Compound	Symmetry	Method	Formation energy [eV per atom]
Ge8SSe3Te4	R-3m	rev-vdW-DF2	-0.21